Calculated properties

Q: What does r2SCAN+SOC give for the (0001) surface of Pd3AuBi2Sb6 [R-3] (11.1 Å film)?
A: The E_vac − EF is 4.3 eV.

Task: estimate the PBEsol result for a thin (100)-oriented layer of CaCo4As2 (film thickness ~14 Å, plane indexed on the ordered lattice, P replacing the outermost As atoms).
Answer: E_vac − EF 4.5 eV

Task: estimate the PBEsol result for a thin (010)-oriented layer of HfIn2 (~14 Å thick).
Answer: E_vac − EF 4.0 eV

Task: estimate the r2SCAN result for a thin (100)-oriented layer of TaVMo (ca. 8 Å thick, in the ordered crystal's own setting).
Answer: E_vac − EF 3.9 eV

Q: What does r2SCAN+D3(BJ)-ATM+SOC give for the Ta2AlC(11-20) surface [R3m] (6.1 Å thick film)?
A: The E_vac − EF is 3.8 eV.

Q: What does PBEsol give for the fluorite-type nickel disilicide(311) surface (14.6 Å thick film)?
A: The E_vac − EF is 4.9 eV.
In the lab, NiSi2 (Fm-3m) shows a work function of 5.03 eV.

Task: estimate the rVV10 result for an ultrathin sheet of Nb2CSe2 [P-3m1] (1 layer thick).
Answer: E_vac − EF 5.2 eV

Task: estimate the BLYP result for the RuNi2Cu(11-20) surface [R3m] (6.4 Å thick film) (remark: doubtful).
Answer: E_vac − EF 4.0 eV

Task: estimate the rVV10 result for an ultrathin sheet of tin sesquiselenide [P-3m1] (2-layer stack).
Answer: E_vac − EF 5.3 eV

Q: What does LDA give for the Sc5Al3(100) surface [I4/mmm] (4.3 Å thick film)?
A: The E_vac − EF is 3.2 eV.

Task: estimate the r2SCAN result for the CoSn4(100) surface [P4/nbm] (9.3 Å thick film).
Answer: E_vac − EF 4.3 eV

Task: estimate the PBEsol result for the BaPdInSn2(100) surface [I4mm] (9.7 Å thick film).
Answer: E_vac − EF 3.6 eV

Task: estimate the PBEsol result for the (110) surface of Mg3IrAu2 [P4/mmm] (11.0 Å film).
Answer: E_vac − EF 4.3 eV

Task: estimate the r2SCAN+D3(BJ) result for the Au2AgAl(110) surface [P4/mmm] (4.4 Å thick film).
Answer: E_vac − EF 4.6 eV

Q: What does BEEF-vdW give for a thin (100)-oriented layer of ScNiSn (roughly 10 Å in thickness, outermost Sn sites occupied by Si)?
A: The E_vac − EF is 4.5 eV.

Task: estimate the WC result for the Mg7In2Ga2(100) surface [C2/m] (6.8 Å thick film).
Answer: E_vac − EF 3.5 eV

Task: estimate the PBEsol result for the ScPtAgIn(110) surface [F-43m] (11.6 Å thick film).
Answer: E_vac − EF 4.2 eV

Task: estimate the PBEsol result for the IrIn(100) surface [C2/m] (12.0 Å thick film).
Answer: E_vac − EF 4.1 eV

Q: What does HSE06 give for the (110) surface of Ca2PtPd [Fm-3m] (7.3 Å film)?
A: The E_vac − EF is 3.3 eV.

Task: estimate the PBEsol result for the La4PdAg3(110) surface [P4/mmm] (5.3 Å thick film).
Answer: E_vac − EF 2.7 eV

Q: What does r2SCAN give for the (100) surface of IrPt4Pd3 [I4/mmm] (9.7 Å film)?
A: The E_vac − EF is 5.4 eV.

Task: estimate the PBEsol result for the CrFeCo2(100) surface [I-4m2] (5.2 Å thick film) (remark: doubtful).
Answer: E_vac − EF 4.7 eV

Task: estimate the r2SCAN result for the LaRuCo2(11-20) surface [R3m] (6.2 Å thick film).
Answer: E_vac − EF 3.5 eV

Task: estimate the LDA result for the (100) surface of Ba2GaSnAs [P21/m] (22.6 Å film).
Answer: E_vac − EF 2.6 eV

Q: What does HISS give for the LaAg3Sb2(10-10) surface [P-3m1] (4.0 Å thick film) (remark: doubtful)?
A: The E_vac − EF is 4.0 eV.

Task: estimate the r2SCAN result for a thin (001)-oriented layer of BaIrAs2 (film thickness ~11 Å, plane indexed on the ordered lattice, Ni replacing the outermost Ir atoms).
Answer: E_vac − EF 3.3 eV

Task: estimate the HISS result for the Sc5ZrAu4(110) surface [P4/mmm] (7.0 Å thick film).
Answer: E_vac − EF 3.5 eV

Q: What does LDA give for the (100) surface of SrScSn [P4/nmm] (7.2 Å film)?
A: The E_vac − EF is 3.3 eV.

Task: estimate the PBEsol result for the Hf2MnB2(101) surface [P4/mbm] (4.4 Å thick film).
Answer: E_vac − EF 3.6 eV

Task: estimate the PBEsol result for the CaAu2In(10-10) surface [P6_3/mmc] (8.1 Å thick film).
Answer: E_vac − EF 3.8 eV

Q: What does HISS give for the Pt2ZnGa2(100) surface [P4/mbm] (10.4 Å thick film)?
A: The E_vac − EF is 5.0 eV.

Q: What does HSE06 give for a (100) film of Sc5GeS5 (about 11 Å thick (on the ordered crystal's own axes), with In for the outermost Sc) (remark: doubtful)?
A: The E_vac − EF is 5.3 eV.